Calculated properties

## gas-phase reaction Al(OtBu)3 + H2S → Al(OtBu)2(SH) + tBuOH
transition-state theory on ωB97M(2)//PBE0-D3(BJ) results
remark: not checked against measurements; the saddle lies below the separated products; the reactants first form a complex; the barrier from the reactants' complex may be much higher
log10 of the pseudo-first-order rate coefficient (s⁻¹) at 200 °C under 100 Pa of the co-reactant: 4.2
log10 of the pseudo-first-order rate coefficient (s⁻¹) at 300 °C under 100 Pa of the co-reactant: 3.9
log10 of the pseudo-first-order rate coefficient (s⁻¹) at 400 °C under 100 Pa of the co-reactant: 3.7

## gas-phase reaction Fe(acac)3 + HF → FeF(acac)2 + Hacac, acac: acetylacetonato
transition-state theory on r2SCAN-D4//ωB97M-V results
remark: not checked against measurements; a ground state's spin is unsure; the barrier from the reactants' complex may be much higher
log10 of the pseudo-first-order rate coefficient (s⁻¹) at 200 °C under 100 Pa of the co-reactant: -1.0
log10 of the pseudo-first-order rate coefficient (s⁻¹) at 300 °C under 100 Pa of the co-reactant: -0.6
log10 of the pseudo-first-order rate coefficient (s⁻¹) at 400 °C under 100 Pa of the co-reactant: -0.3

## the gas-phase reaction Zn(OiPr)2 + HF → ZnF(OiPr) + iPrOH
transition-state theory on ωB97M(2)//PBE0-D3(BJ) results
remark: not checked against measurements; the saddle lies below the separated products; the reactants first form a complex; the barrier from the reactants' complex may be much higher
log10 of the pseudo-first-order rate coefficient (s⁻¹) at 300 °C under 100 Pa of the co-reactant: 6.6
log10 of the pseudo-first-order rate coefficient (s⁻¹) at 400 °C under 100 Pa of the co-reactant: 6.0

## gas-phase reaction Si(NCO)4 + NH3 → Si(NCO)3(NH2) + HNCO
transition-state theory on r2SCAN-D4//PBE0-D3(BJ) results
remark: not checked against measurements; the barrier from the reactants' complex may be much higher
log10 of the pseudo-first-order rate coefficient (s⁻¹) at 200 °C under 100 Pa of the co-reactant: -9.3
log10 of the pseudo-first-order rate coefficient (s⁻¹) at 300 °C under 100 Pa of the co-reactant: -7.3
log10 of the pseudo-first-order rate coefficient (s⁻¹) at 400 °C under 100 Pa of the co-reactant: -6.0

## gas-phase reaction PBr3 + NH3 → PBr2(NH2) + HBr
transition-state theory on CCSD(T)//PBE0-D3(BJ) results
remark: not checked against measurements; the barrier from the reactants' complex may be much higher
log10 of the pseudo-first-order rate coefficient (s⁻¹) at 200 °C under 100 Pa of the co-reactant: -0.7
log10 of the pseudo-first-order rate coefficient (s⁻¹) at 300 °C under 100 Pa of the co-reactant: -0.1
log10 of the pseudo-first-order rate coefficient (s⁻¹) at 400 °C under 100 Pa of the co-reactant: 0.3

## the gas-phase reaction CrO2Cl2 + HF → CrO2FCl + HCl
transition-state theory on ωB97M(2)//PBE0-D3(BJ) results
remark: not checked against measurements; the barrier from the reactants' complex may be much higher
log10 of the pseudo-first-order rate coefficient (s⁻¹) at 200 °C under 100 Pa of the co-reactant: -4.1
log10 of the pseudo-first-order rate coefficient (s⁻¹) at 300 °C under 100 Pa of the co-reactant: -2.9
log10 of the pseudo-first-order rate coefficient (s⁻¹) at 400 °C under 100 Pa of the co-reactant: -2.1

## gas-phase reaction Nb(NEt2)5 + H2O → Nb(NEt2)4(OH) + HNEt2
transition-state theory on ωB97M-V//PBE0-D3(BJ) results
remark: not checked against measurements; the barrier from the reactants' complex may be much higher
log10 of the pseudo-first-order rate coefficient (s⁻¹) at 200 °C under 100 Pa of the co-reactant: 0.6
log10 of the pseudo-first-order rate coefficient (s⁻¹) at 300 °C under 100 Pa of the co-reactant: 0.8
log10 of the pseudo-first-order rate coefficient (s⁻¹) at 400 °C under 100 Pa of the co-reactant: 1.0